DFT results

At the LDA level, Al₃BN₂P₂ (P-4m2) shows a formation energy of -0.91 eV/atom. According to HSE06, Co₃Ni₂Cu (P4/mmm) has a formation energy of -0.08 eV/atom. At the optPBE-vdW level, BaCuGa3 (I4mm) shows a formation energy of -0.40 eV/atom. According to PBEsol+D3, ordered MgSe₀.₆Te₀.₄ (Imm2) (remark: doubtful: it includes the strain energy of another functional's geometry) has a formation energy of -1.04 eV/atom. At the LDA level, Al₃BSb₂As₂ (Amm2) shows a formation energy of -0.03 eV/atom. At the PET-OMat-S (machine-learned potential) level, Zn₂Cs₂AsSb (P-6m2) shows a formation energy of -0.38 eV/atom. According to HSE06, SnCd₄SiO₈ (F-43m) (remark: doubtful: it includes the strain energy of another functional's geometry) has a formation energy of -1.52 eV/atom. At the MS2 level, ordered Sn₀.₄Ge₀.₂Si₀.₄ (R-3m) shows a formation energy of 0.17 eV/atom. At the HSE06 level, Sc₂NS (R-3m) (remark: doubtful: it includes the strain energy of another functional's geometry) shows a formation energy of -2.03 eV/atom. At the r²SCAN+SOC level, ordered In₀.₄Al₀.₆Sb (R-3m) (remark: doubtful: it includes the strain energy of another functional's geometry) shows a formation energy of 0.00 eV/atom. At the HSE06 level, Ag4IrCu (I422) shows a formation energy of 0.37 eV/atom. According to r²SCAN+rVV10, Ti₂ZrS₂Se₄ (C2/m) has a formation energy of -1.48 eV/atom. According to HSE06, Zn₆Pd₄ScZr (I4mm) has a formation energy of -0.56 eV/atom. According to HSE06, Ag₂CaSiS₄ (I222) has a formation energy of -0.93 eV/atom. According to LDA, InGa3As3Sb (P3m1) has a formation energy of -0.21 eV/atom. According to r²SCAN+rVV10, CdP₂ (P-3m1) has a formation energy of 0.12 eV/atom. At the r²SCAN+D3(BJ) level, TlLi₂NO₄ (I-42m) shows a formation energy of -0.95 eV/atom. According to vdW-DF, InSc₂LuN₄ (I4/mmm) (remark: doubtful: it includes the strain energy of another functional's geometry) has a formation energy of -1.49 eV/atom. According to WC, LiRb₂SbCl₆ (Fm-3m) (remark: doubtful: it includes the strain energy of another functional's geometry) has a formation energy of -1.57 eV/atom. At the PBEsol level, Ag₂CaGe (R-3m) shows a formation energy of -0.22 eV/atom. According to HSE06, ZrLi₂KCsS₄ (P2) has a formation energy of -1.53 eV/atom. According to PET-OMat-S (machine-learned potential), ScW2B6 (P6/mmm) has a formation energy of -0.45 eV/atom. At the BLYP level, NiRuMo₂ (Pmmm) shows a formation energy of 0.00 eV/atom. At the HSE06 level, InCu₂Ag₃ (P-6m2) (remark: doubtful: it includes the strain energy of another functional's geometry) shows a formation energy of 0.10 eV/atom.